DFT results

Compound; Symmetry; Method; Result
CaCu2GaS4; I-42m; r2SCAN meta-GGA; "mean Bader charge on calcium atoms 1.56 e; mean Bader charge on copper atoms 0.61 e; mean Bader charge on gallium atoms 1.31 e; mean Bader charge on sulfur atoms -1.02 e"
Ta5Ru6Sn; P2/m; r2SCAN meta-GGA; "mean Bader charge on tantalum atoms 1.23 e; mean Bader charge on ruthenium atoms -1.10 e; mean Bader charge on tin atoms 0.41 e"